Calculated properties

Within SCAN, ScPt2Cd [P4/mmm] is found to have a DOS within ~0.2 eV of EF of 0.255 states/eV per atom and a mean Fermi velocity ⟨vF⟩ of 8.392 10⁵ m/s.